formula & space group & system & theory & mean atomic volume [Å3/atom] \\
\hline
GaVC₂ & Cm, #8 & +3% (001) biaxial strain & DFT-PBEsol & 12.2 \\
In$_4$AlAsSb$_4$ & R$\bar{3}$m, #166 & - & DFT (LDA) & 25.1 \\
GaAlO3 & Cm & +1.5% biaxial strain in the (100) plane & MACE-MPA-0 (machine-learned potential) & 10.4 \\
CuPt-type InAlP$_2$ & - & - & GFN1-xTB (tight binding) & 23.8 \\
GeSi$_3$ & P$\bar{6}$m2, #187 & biaxially strained by +1.5% in the (11$\bar{2}$0) plane & optB88-vdW & 21.8 \\
SrTi$_2$PbO$_6$ & P4/mmm, #123 & external pressure of 2 GPa & DFT (LDA) & 11.5 \\
Sc$_2$Cr$_5$C$_4$ & Pbam, #55 & - & DFT-PBE & 9.9 \\
Ni$_2$GeSi & Pmc2$_1$, #26 & biaxially strained by -1.5% in the (001) plane & PBE+rVV10L & 12.7 \\